Simulation summary

| Compound | Space group | System | Method | Remark | Energy of substitution [eV] |
|---|---|---|---|---|---|
| YAl₃C₃ | P6₃/mmc, no. 194 | In_Al (3-fold site), site fraction 1/18 | r2SCAN | - | 2.62 |
| LiCaGaN₂ | P2₁/c, no. 14 | P_N (site 2 of 2), site fraction 1/16 | HSE06 | - | 1.27 |
| Pd₃In₇ | Im3̄m, no. 229 | Ta_In (7-fold site), site fraction 1/28 | PBEsol | - | 2.25 |
| TaVMo₆ | P4/mmm, no. 123 | Hf_Ta, site fraction 1/4 | MACE-MPA-0 (machine-learned potential) | - | 0.27 |
| MgNi2SbO6 | R3 | Cd substituting for Ni (site 2 of 2), 1 in 8 | HSE06 | doubtful: it includes the strain energy of another functional's geometry | 0.37 |
| delafossite AgInO2 | R-3m | Fe substituting for In, 1 in 7 | PBEsol | - | 1.51 |
| cadmium(II) iodide (CdI₂) | P3̄m1, no. 164 | Te_I (site 2 of 5), site fraction 1/30 | r²SCAN+rVV10 | doubtful: it includes the strain energy of another functional's geometry | 2.10 |
| Sc4Pt2NiZn | R-3m | Ta substituting for Sc (14-fold site), 1 in 16 | PBEsol | - | 1.44 |
| Pt6Pd2B | Fm-3m | Zn substituting for Pt, 1 in 24 | HSE06 | doubtful: it includes the strain energy of another functional's geometry | -1.60 |
| 211 MAX phase Ta₂AlC | - | Si_Al, site fraction 1/8 | HSE06 | doubtful | 0.44 |
| Zr3SSe4Te | P3m1 | I substituting for S, 1 in 4 | vdW-DF2 | doubtful: it includes the strain energy of another functional's geometry | 1.13 |
| γ'-molybdenum monocarbide | P6₃/mmc, no. 194 | substitutional vanadium impurity at the Mo site (site 1 of 2), site fraction 1/16 | SevenNet-l3i5 (machine-learned potential) | - | -0.23 |
| TaRuNi₄ | F4̄3m, no. 216 | Co_Ru, site fraction 1/4 | PBEsol | - | 0.20 |
| Ta2Nb4As3P3 | Cm | Mo substituting for Nb (site 1 of 4), 1 in 12 | r2SCAN | - | 0.94 |
| hexagonal gallium(II) telluride | - | Nb_Ga, site fraction 1/16 | r²SCAN+D3(BJ) | doubtful: a missing or small moment may come from starting with too little spin, or none | 2.66 |
| Al₅As₃Sb₂ | Cm, no. 8 | Si_As (site 1 of 2), site fraction 1/15 | LAK | doubtful: it includes the strain energy of another functional's geometry | 1.92 |
| NbRh | P4/mmm, no. 123 | Cu_Rh, site fraction 1/16 | HSE06 | doubtful | 1.18 |
| Sc₃As₂Te | P6₃/mmc, no. 194 | Br_Te, site fraction 1/8 | PBEsol | - | 0.09 |
| delafossite silver aluminum oxide | R3̄m, no. 166 | Nb_Al, site fraction 1/13 | HSE06 | doubtful: it includes the strain energy of another functional's geometry | 3.50 |
| Sb₂Se₂Te | R3m, no. 160 | As_Se (6-fold site), site fraction 1/14 | GAM | doubtful: it includes the strain energy of another functional's geometry | 1.23 |
| RuAl₅ | I4/mcm, no. 140 | Pt_Ru, site fraction 1/8 | r²SCAN+D3(BJ)-ATM | - | -1.04 |
| LiNbO3-type MgTiO3 | R3c | Sn substituting for Mg, 1 in 8 | r²SCAN+rVV10 | - | 5.42 |
| Ca6Zn5Ga | C2/m | Al substituting for Zn (site 2 of 3), 1 in 15 | PBEsol | - | -0.05 |
| TaNb₃Mo | P1̄, no. 2 | Bi_Ta, site fraction 1/6 | HSE06 | - | 0.42 |